{"compound": "güggenite (Cu2MgO3)", "system": "(010) facet, 14.3-Å-thick slab", "method": "PBE", "work function [eV]": 5.5}
{"compound": "Se", "space_group": "Pm-3m, #221", "method": "optB88-vdW", "density of states within about 0.4 eV of the Fermi energy [states/eV per atom]": 0.515}
{"compound": "AlGaN2", "system": "film, in (11-20) orientation,, roughly 8 angstroms thick", "method": "HSE06@PBE", "ionization potential (IP) [eV]": 6.6}
{"compound": "Br2Cs3H(11-20) surface", "space_group": "P-6m2, #187", "system": "9.8-Å-thick slab", "method": "HSE06@PBE", "ionization potential (IP) [eV]": 4.5}
{"compound": "CoNi3Si8", "space_group": "Pmmm, #47", "method": "SCAN", "density of states within about 0.4 eV of the Fermi energy [states/eV per atom]": 0.182}
{"compound": "GaAl3PAs3", "space_group": "R3m", "system": "neutral Al-on-P antisite, 32-atom cell", "method": "PBE", "mean radial displacement of the defect's first coordination shell (positive outward) [Å]": 0.103, "largest displacement of a host atom [Å]": 0.188}
{"compound": "HfO6SiSr2(110) surface", "space_group": "Fm-3m, #225", "system": "8.2-Å-thick slab", "method": "r2SCAN+D3(BJ)", "ionization potential (IP) [eV]": 5.3}
{"compound": "Cu9NiPt2", "space_group": "P4/mmm, #123", "method": "LDA", "remark": "doubtful", "density of states within about 0.4 eV of the Fermi energy [states/eV per atom]": 0.447}
{"compound": "As2In5Sb3", "space_group": "Cm, #8", "system": "neutral In-site vacancy (site 4 of 5), calculated in a cell of 30 atoms", "method": "BLYP", "remark": "doubtful: the moment doesn't fit the electron count, so bands are partly filled on this k-mesh", "net magnetic moment of the simulation cell (spin only) [Bohr magnetons]": 0.547, "maximum site-projected spin moment [Bohr magnetons]": 0.147}
{"compound": "PdNb2S6", "space_group": "C2/m", "method": "vdW-DF-cx", "density of states within about 0.2 eV of the Fermi energy [states/eV per atom]": 0.158}
{"compound": "Na4SSe5", "space_group": "Cm, #8", "method": "PET-OMat-S+D3(BJ) (machine-learned potential)", "formation enthalpy [eV atom⁻¹]": -0.7}
{"compound": "InTe", "space_group": "P63/mmc, #194", "system": "nanosheet, 3 layers thick", "method": "PBE+D3(BJ)", "mean nearest-neighbor separation [Å]": 2.824, "geometric thickness (center to center of the outermost atoms) [Å]": 23.14, "mean interlayer d-spacing [Å]": 8.768}